First-principles data

At the optB88-vdW level, YScIr4 (space group F-43m) shows a N(E) within ~0.2 eV of EF of 0.627 states/eV per atom.
According to PBE, PbAl2TiO6 (space group P4/mmm) (at 2.5 GPa) (remark: doubtful) has an electron effective mass m* of 1.17 m₀.
According to GFN1-xTB (tight binding), Ga5AlAs6 (space group Cm) has an atomic volume of 23.6 Å³ per atom.
At the LDA level, In4Ga4SSe7 (space group P3m1) (at 2 GPa) shows a theoretical energy band gap of 0.43 eV.
According to MACE-MPA-0 (machine-learned potential), Li2NiZrO4 (space group C2/m) (-0.8% uniaxial strain along [010]) has an atomic volume of 10.2 Å³ per atom.
Experiment gives HfO2 (amorphous) a band gap of 5.7 eV (electron energy loss spectroscopy). According to HSE06, anatase HfO2 has a theoretical energy band gap of 6.12 eV.
According to HSE06@PBE, MgGeSSe (space group R3m) has a theoretical direct gap Eg,dir of 1.716 eV.
At the PBE level, Pt3Cu (space group Pmmm) shows a lowest ω_opt(Γ) (< 0 if imaginary) of 65.37 1/cm.
According to PBE, In2GaSbAs2 (space group P3m1) has an elastic stiffness constant C44 of 22.74 GPa, a νH of 0.271, an estimated Vickers hardness (empirical correlation) of 3.757 GPa, a polycrystalline longitudinal sound velocity of 3.869 km s⁻¹, a vt (polycrystal) of 2.167 km s⁻¹ and a θD from the mean sound velocity of 231.6 K.
According to r²SCAN, Cd2GeSiO6 (space group R3) has a lowest ω_opt(Γ) (< 0 if imaginary) of 117.8 1/cm, an average ε∞ of 3.991, an orientationally averaged refractive index in the long-wavelength limit of 1.998 and a ne − no of 0.048.
At the PBEsol level, a freestanding sheet of PtPdS4 (in-plane εxx = εyy = -1.5%) shows a theoretical energy band gap of 1.22 eV.
At the WC level, spinel MnO2 (remark: not the ground state) shows a net magnetic moment μ of 1.00 μB per atom.